- Li₂Mg (space group Fd3̄m, #227), biaxially strained by -1% in the (001) plane: DFT (r2SCAN) frequency of the lowest Γ-point optical mode (negative values denote imaginary frequencies) 62.80 cm-1
- NaLiSiH6 (space group F-43m), +1% uniaxial strain along [111], other dimensions held: DFT (PBE) (remark: doubtful) frequency of the lowest Γ-point optical mode (negative values denote imaginary frequencies) -58.13 cm-1
- Co2Te3 (space group R-3): MACE-MPA-0 (machine-learned potential) frequency of the lowest Γ-point optical mode (negative values denote imaginary frequencies) 86.16 cm-1
- N₆NbTi₅ (space group P3̄m1, #164): SevenNet-0 (machine-learned potential) frequency of the lowest Γ-point optical mode (negative values denote imaginary frequencies) 92.69 cm-1
- MgO₂Zn (space group P6̄m2, #187), +1.6% [0001] uniaxial strain, lateral dimensions fixed: PET-OMAD-S (machine-learned potential) frequency of the lowest Γ-point optical mode (negative values denote imaginary frequencies) 176.1 cm-1
- O₄SiTi (space group F4̄3m, #216): DFT (PBE) frequency of the lowest Γ-point optical mode (negative values denote imaginary frequencies) 35.05 cm-1
- CHfN₂Ti₂ (space group I4/mmm, #139): DFT (PBEsol) frequency of the lowest Γ-point optical mode (negative values denote imaginary frequencies) 188.4 cm-1
- Pb₂SSe (space group C2/m, #12): SevenNet-l3i5 (machine-learned potential) frequency of the lowest Γ-point optical mode (negative values denote imaginary frequencies) 18.06 cm-1
- 1T-SnSe2 (space group P-3m1), at 6 GPa: PET-OMat-S+D3(BJ) (machine-learned potential) frequency of the lowest Γ-point optical mode (negative values denote imaginary frequencies) 155.6 cm-1
- InSe, freestanding sheet: PET-OMAD-S+D3(BJ) (machine-learned potential) frequency of the lowest Γ-point optical mode (negative values denote imaginary frequencies) 28.04 cm-1
- C₂MnSc (space group R3̄m, #166): SevenNet-0 (machine-learned potential) (remark: doubtful: it relaxed to a cell whose proportions differ from the given one's by over 8%) frequency of the lowest Γ-point optical mode (negative values denote imaginary frequencies) 155.6 cm-1
- CaF₂ (space group Fm3̄m, #225): DFT (PBE) frequency of the lowest Γ-point optical mode (negative values denote imaginary frequencies) 229.7 cm-1